Simulation summary

We ran r²SCAN on an N vacancy near the interface of pseudomorphic Al0.25Ga0.75N on GaN(0001) (1.6 Å into the GaN from interface 1, the Ga face, (0001), of GaN against Al0.25Ga0.75N) (remark: one site in one model; shallow levels aren't counted) and found that its lowest-energy charge state over the entire GaN bandgap is 1 e.
When an O vacancy near the interface of Al2O3 on GaN(0001) (2.7 Å into the amorphous Al2O3 from interface 1, the Ga face, (0001), of GaN against Al2O3, at a site bonded to 3 Al) is calculated with HSE (remark: one site in one model; shallow levels aren't counted; includes a wider rearrangement of the stack; a lower structure may be missing), the lowest-energy charge state over the entire GaN bandgap is 2 e.
We ran r²SCAN on V_N near the SiO2/GaN interface on the polar faces of GaN (5.9 Å into GaN from interface 2, N-polarity (000-1) face of GaN touching SiO2, 4 bonds to Ga) (remark: one site in one model; shallow levels aren't counted) and found that its lowest-energy charge state over the entire GaN bandgap is 1 e.